First-principles data

Compound, Space group, System, Theory, Remark, Result
ScGeBiTe4, -, "sheet, +0.75% biaxial strain in its plane", vdW-DF2, doubtful, electron affinity (EA) 5.38 eV
monoclinic mercury(II) molybdate (HgMoO₄), "P2/c, no. 13", -, MS-PBEl, -, calculated direct band gap 2.086 eV